1. ordered GeI₀.₅Br₁.₅, isolated sheet: PET-OMAD-S (machine-learned potential) (remark: doubtful: the cell and its end members may not have kept one structure) mixing enthalpy ΔH_mix with respect to GeI₂ and GeBr₂ in the same 2D structure 1.079 meV/atom
2. BrGeI, isolated sheet: r²SCAN (remark: doubtful: it includes the strain energy of another functional's geometry) mixing enthalpy ΔH_mix with respect to GeI₂ and GeBr₂ in the same 2D structure 4.266 meV/atom